{"compound": "Pb2Cu(AsO4)2", "space_group": "C2/m, monoclinic", "method": "r²SCAN+U", "mean atoms-in-molecules (AIM) charge on Pb [e]": 1.51, "mean atoms-in-molecules (AIM) charge on Cu [e]": 1.25, "mean atoms-in-molecules (AIM) charge on As [e]": 2.78, "mean atoms-in-molecules (AIM) charge on O [e]": -1.23}